* orthorhombic Ba2ZnZrSe5 (Cmc2_1): r²SCAN+rVV10 distance between the nearest zinc and selenium atoms 2.37 Å, distance between the nearest zirconium and selenium atoms 2.61 Å, distance between the nearest barium and selenium atoms 3.16 Å